First-principles data

| crystal | symmetry | system | theory | remark | result | measured |
|---|---|---|---|---|---|---|
| hexagonal Ti₄NiGaN₂ | P6̄m2 | germanium-on-gallium substitution, sublattice concentration 1/4 | r2SCAN meta-GGA | - | lattice constant a 2.968 Å; lattice constant c 12.91 Å; mean distance from the doped site to its 12 nearest neighbours 2.856 Å; change in volume per atom -0.281 % | - |
| tetragonal Zr₂Ir₂NiCuAl₂ | P4̄m2 | hafnium-on-zirconium substitution, 25% Hf doping | r2SCAN meta-GGA | - | lattice constant a 4.428 Å; lattice constant c 6.228 Å; mean distance from the doped site to its 8 nearest neighbours 2.687 Å; change in volume per atom -0.418 % | - |
| tetragonal ordered In₀.₇₅Al₀.₂₅P | I4̄2m | - | r2SCAN meta-GGA | - | lattice constant a 5.795 Å; lattice constant c 11.56 Å | - |
| orthorhombic InGa₃AlP₅ | Imm2 | - | DFT (PBEsol) | - | lattice constant a 3.909 Å; lattice constant b 3.909 Å; lattice constant c 27.71 Å; density 3.967 g/cm³; mean distance to the nearest neighbour 2.381 Å; shortest distance between two atoms 2.361 Å | - |
| tetragonal CaCoC | P4/nmm | - | r2SCAN meta-GGA | - | lattice constant a 3.337 Å; lattice constant c 8.318 Å; density 3.982 g/cm³; mean distance to the nearest neighbour 2.219 Å; mean distance from C to its 4 nearest neighbours 1.949 Å | - |
| trigonal Sr₆Pt₂Pd | P3̄1m | - | r2SCAN meta-GGA | - | lattice constant a 7.423 Å; lattice constant c 7.133 Å; density 4.987 g/cm³; mean distance to the nearest neighbour 3.019 Å; shortest distance between two atoms 3.010 Å | - |
| monoclinic Pb₆Se₅Te | C2/m | - | r2SCAN meta-GGA | - | lattice constant a 7.641 Å; lattice constant b 13.25 Å; lattice constant c 7.643 Å; density 8.044 g/cm³; mean distance to the nearest neighbour 3.079 Å; β of the conventional cell 109.5 ° | - |
| rhombohedral PbGe₂Br₆ | R3̄m | - | r²SCAN+rVV10 | - | lattice constant a 4.095 Å; lattice constant c 57.38 Å | - |
| tetragonal RuRh₅Ni₂ | I4/mmm | - | r2SCAN meta-GGA | - | lattice constant a 5.316 Å; lattice constant c 7.445 Å | - |
| SnGe5 | P21/m | Ga substituting for Sn, 1 in 8 | r2SCAN meta-GGA | - | lattice constant a 7.126 Å; lattice constant b 4.097 Å; lattice constant c 10.07 Å; mean distance from the doped site to its 4 nearest neighbours 2.451 Å; change in volume per atom -1.125 % | - |
| monoclinic ZrCl₂I₂ | P2/c | bromine-on-chlorine substitution, sublattice concentration 1/12 | r²SCAN+D3(BJ) | - | lattice constant a 6.465 Å; lattice constant b 8.882 Å; lattice constant c 6.260 Å; mean distance from the doped site to its 2 nearest neighbours 2.731 Å; change in volume per atom 0.641 % | - |
| rhombohedral Cd₃HgS₂Te₂ | R3m | phosphorus-on-sulfur substitution (next to 4 Cd), sublattice concentration 1/8 | r2SCAN meta-GGA | - | lattice constant a 4.365 Å; lattice constant c 43.73 Å; mean distance from the doped site to its 4 nearest neighbours 2.502 Å; change in volume per atom -0.408 % | - |
| triclinic Sn₃S₃Se₂Te | P1 | - | r²SCAN+D3(BJ) | - | lattice constant a 3.800 Å; lattice constant b 6.201 Å; lattice constant c 10.02 Å | - |
| shandite-type Pd₃Tl₂S₂ | - | germanium-on-thallium substitution (8-fold site), sublattice concentration 1/8 | r2SCAN meta-GGA | - | lattice constant a 5.846 Å; lattice constant c 14.09 Å; mean distance from the doped site to its 8 nearest neighbours 2.909 Å; change in volume per atom -1.854 % | - |
| D019 Ti3Sn | P63/mmc | Ag substituting for Sn, 16.7% Ag | r2SCAN meta-GGA | - | lattice constant a 5.864 Å; lattice constant c 4.753 Å; mean distance from the doped site to its 12 nearest neighbours 2.919 Å; change in volume per atom -0.768 % | - |
| orthorhombic FrGaP | Immm | silicon-on-phosphorus substitution, 10% Si doping | r2SCAN meta-GGA | - | lattice constant a 3.906 Å; lattice constant b 9.680 Å; lattice constant c 11.04 Å; mean distance from the doped site to its 2 nearest neighbours 2.332 Å; change in volume per atom 0.794 % | - |
| orthorhombic NiSi | Pmmn | aluminum-on-silicon substitution, 25% Al doping | r2SCAN meta-GGA | - | lattice constant a 2.898 Å; lattice constant b 3.323 Å; lattice constant c 4.763 Å; mean distance from the doped site to its 6 nearest neighbours 2.401 Å; change in volume per atom 1.430 % | - |
| tetragonal ordered Mg₀.₂Zn₀.₈Zr | P4/mmm | - | r2SCAN meta-GGA | - | lattice constant a 3.351 Å; lattice constant c 16.95 Å; density 6.475 g/cm³; mean distance to the nearest neighbour 2.895 Å; shortest distance between two atoms 2.877 Å | - |
| monoclinic W₃Si₅C₈ | Pm | germanium-on-carbon substitution (site 7 of 8), sublattice concentration 1/16 | r2SCAN meta-GGA | - | lattice constant a 5.754 Å; lattice constant b 3.140 Å; lattice constant c 10.51 Å; mean distance from the doped site to its 4 nearest neighbours 2.419 Å; change in volume per atom 4.448 % | - |
| Pt3Ni4Ge4 | P3m1 | - | r2SCAN meta-GGA | - | lattice constant a 3.956 Å; lattice constant c 11.48 Å | - |
| monoclinic MgZrGe₂O₇ | C2 | - | HSE06 hybrid DFT | - | lattice constant a 6.621 Å; lattice constant b 8.643 Å; lattice constant c 4.955 Å | - |
| Na2Li2RuO4 | C2/m | Pb substituting for Li, 1 in 6 | r2SCAN meta-GGA | not the ground state | lattice constant a 10.65 Å; lattice constant b 3.171 Å; lattice constant c 7.519 Å; mean distance from the doped site to its 4 nearest neighbours 2.248 Å; change in volume per atom 6.495 % | - |
| tetragonal Ni₂Si | P4/nmm | - | r2SCAN meta-GGA | - | lattice constant a 3.403 Å; lattice constant c 5.820 Å; density 7.166 g/cm³; mean distance to the nearest neighbour 2.234 Å; shortest distance between two atoms 2.211 Å | Ni2Si (orthorhombic, Pnma): density = 7.23 g/cm³ |
| rhombohedral Mg₂ScBiO₆ | R3 | - | r2SCAN meta-GGA | - | lattice constant a 5.294 Å; lattice constant c 14.24 Å | - |